Simulation summary

Calculations on tetragonal Ba2PbZr3O9 [P4/mmm, tetragonal] with DFT-PBEsol (remark: doubtful) yield a hole mass (harmonic mean over directions) of 1.626 m_e.
With DFT-PBE, we obtain for monoclinic HfO2 (hafnia) [C2/m, monoclinic] (remark: doubtful) a hole mass (harmonic mean over directions) of 4.209 m_e.
Calculations on BaSnZr2O6 [Pmm2] with DFT-r2SCAN (remark: doubtful) yield a hole mass (harmonic mean over directions) of 2.442 m_e.
With PBE+D3, we obtain for trigonal Al2AsSb [P3m1, trigonal] a hole mass (harmonic mean over directions) of 0.219 m_e, a shear modulus (Hill average) of 33.77 GPa, a Young's modulus (Hill average) of 85.07 GPa, an elastic constant C11 of 107.2 GPa and an elastic constant C12 of 38.46 GPa.